NaV2HSe2 [P4/mmm] | r2SCAN+rVV10 | maximum magnetic moment on an individual atom: 1.62 μ_B | saturation magnetisation μ_0M_s: 0.00 T | E(lowest non-FM order) − E(FM): -421.4 meV per magnetic atom